DFT results

With r2SCAN meta-GGA, we obtain for a (111)-oriented surface of antifluorite dicalcium silicide an ionization energy of 2.9 eV.
Calculations on Fe7Co (space group Im-3m, No. 229) with r2SCAN meta-GGA yield a largest atomic moment of 2.82 μB, a magnetisation of 2.55 T, a size of the spin polarisation at Fermi level of 64 % and a lead of parallel spins over the best other order of 181 meV per magnetic atom.
Calculations on MnFeSi2 (space group P21) with r2SCAN meta-GGA yield a largest atomic moment of 1.99 μB, a magnetisation of 0.81 T and a lead of parallel spins over the best other order of 21 meV per magnetic atom.
With r2SCAN meta-GGA, we obtain for Mg6Ge2Si (space group Immm, No. 71) an electronic permittivity by r2SCAN of 12.95.
With Meep, on r2SCAN+rVV10 with the gap of HSE06, we obtain for Na2AsTe3 (space group P21/c) a wire-grid extinction ratio at 193 nm of 19.9 dB and a wire-grid transmittance at 193 nm of 27 %.
With r2SCAN+DMFT at 600 K with a fixed double counting, we obtain for TaMn3Ni12 (space group Im-3m) (double counting: fixed, bands: r2scan, kelvin: 600) (remark: sensitive to the assumed scattering) a paramagnet's power factor at 600 K by DMFT of 7.9 μW/(cm K²).
With HSE06 hybrid DFT, we obtain for AlRhO3 (space group P6_3/mmc, No. 194) a lattice thermal conductivity along a at 300 K by the Boltzmann equation in HSE06 of 111.62 W/(m K), a lattice thermal conductivity along b at 300 K by the Boltzmann equation in HSE06 of 111.62 W/(m K), a lattice thermal conductivity along c at 300 K by the Boltzmann equation in HSE06 of 50.88 W/(m K), a free path beyond which half of the heat is carried at 300 K by the Boltzmann equation in HSE06 of 131.2 nm, a mean lattice thermal conductivity with one isotope of each element at 300 K by the Boltzmann equation in HSE06 of 91.47 W/(m K) and a share of the heat-carrying phonons' scattering that is by four-phonon collisions at 300 K by the Boltzmann equation in HSE06 of 2.4 %.
Calculations on MgTeO4 (space group P2_1/c, No. 14) with r2SCAN with the gap of HSE06, with independent particles yield a highest principal long-wave refractive index of 1.91 and an energy of the single oscillator that stands for its dispersion of 10.2 eV.
With r2SCAN meta-GGA, we obtain for ordered Mg0.75Zn0.25O (space group Pm-3m, No. 221) a calculated band gap of 3.0 eV.
With r2SCAN meta-GGA, we obtain for ZnPt3O6 (space group Cmmm, No. 65) a lattice thermal conductivity along a at 300 K by the Boltzmann equation in r2SCAN of 21.76 W/(m K), a lattice thermal conductivity along b at 300 K by the Boltzmann equation in r2SCAN of 16.53 W/(m K), a lattice thermal conductivity along c at 300 K by the Boltzmann equation in r2SCAN of 27.67 W/(m K), a free path beyond which half of the heat is carried at 300 K by the Boltzmann equation in r2SCAN of 112.2 nm, a mean lattice thermal conductivity with one isotope of each element at 300 K by the Boltzmann equation in r2SCAN of 22.34 W/(m K) and a share of the heat-carrying phonons' scattering that is by four-phonon collisions at 300 K by the Boltzmann equation in r2SCAN of 12.0 %.
Calculations on the (10-13) surface of Mg3Au2Zn (space group P-3m1) with r2SCAN meta-GGA yield a surface energy of 0.9 J/m².
With at 0 K, r2SCAN+rVV10, we obtain for Ca2P6O17 (space group P2_1, No. 4) a largest clamped Pockels coefficient r of 1.21 pm/V, a largest clamped n³r of 5.0 pm/V and a clamped n³r over the permittivity along the field in the best direction of 0.70 pm/V.
With r2SCAN+rVV10, we obtain for a (001)-oriented surface of Ca3Ga2P4 (space group C2/c, No. 15) a surface energy of 0.8 J/m².
With r2SCAN+U, we obtain for LiV(HPO4)(PO4) (space group Pc, No. 7) a free path beyond which half of the heat is carried at 300 K by the Boltzmann equation in r2SCAN+U of 30.8 nm and a share of the heat-carrying phonons' scattering that is by four-phonon collisions at 300 K by the Boltzmann equation in r2SCAN+U of 14.0 %.
Calculations on Ag2CdSiTe4 (space group I-4, No. 82) with Boltzmann equation in r2SCAN+rVV10 yield a share of the lattice thermal conductivity that is tunnelling between modes at 300 K by the Boltzmann equation in r2SCAN of 12.57 %, a ratio of the best direction's lattice thermal conductivity to the worst's at 300 K by the Boltzmann equation in r2SCAN of 1.13, a lattice thermal conductivity in its worst direction at 300 K by the Boltzmann equation in r2SCAN of 0.73 W/(m K), a mean width of the phonons, as a share of their frequency, at 300 K by the Boltzmann equation in r2SCAN of 5.13 % and a mean lattice thermal conductivity at 300 K by the Boltzmann equation in r2SCAN of 0.80 W/(m K).
With r2SCAN with independent particles and HSE06's gap, we obtain for Bi2TiO5 (space group Cmc2_1, No. 36) (gap: HSE06, wavelength: 589, thickness: 500) a spread of the onset of absorption between polarisations of 0.55 eV, an absorption coefficient at 589 nm of 0.00 per μm, a limiting solar efficiency of a film 500 nm thick of 0.0 %, an electronic permittivity by independent particles of 4.70 and a Abbe number of 22.8.